substrate-free HfO2 film with a thickness of 5 cation layers, cut parallel to the (111) plane of the polar Pca21 crystal, polar along c, both faces bare | r²SCAN+rVV10 (remark: not checked against measurements) | ⟨d_bond⟩ in cation layer 1 from the P+ face: 2.104 Å | ⟨d_bond⟩ in cation layer 2 from the P+ face: 2.121 Å | ⟨d_bond⟩ in cation layer 3 from the P+ face: 2.123 Å | ⟨d_bond⟩ in cation layer 4 from the P+ face: 2.124 Å | ⟨d_bond⟩ in cation layer 5 from the P+ face: 2.106 Å
free-standing ZrO2 slab (parent phase: monoclinic P21/c, orientation: (001), cation layers: 6), H2O coverage of 1 per 27 Å² on each side | r²SCAN+rVV10 (remark: not checked against measurements) | average bond distance in metal layer 1 counting inward from the surface (mean of top and bottom): 2.125 Å | average bond distance in metal layer 2 counting inward from the surface (mean of top and bottom): 2.141 Å | average bond distance in metal layer 3 counting inward from the surface (mean of top and bottom): 2.143 Å
substrate-free Hf0.5Zr0.5O2 film with a thickness of 5 cation layers, cut parallel to the (111) plane of the polar Pca21 crystal, polar axis along c, alternating Hf and Zr planes, 1 H2O adsorbed per 45 Å² surface cell on each side | r²SCAN+rVV10 (remark: not checked against measurements) | ⟨d_bond⟩ in cation layer 1 from the P+ face: 2.113 Å | ⟨d_bond⟩ in cation layer 2 from the P+ face: 2.132 Å | ⟨d_bond⟩ in cation layer 3 from the P+ face: 2.129 Å | ⟨d_bond⟩ in cation layer 4 from the P+ face: 2.129 Å | ⟨d_bond⟩ in cation layer 5 from the P+ face: 2.122 Å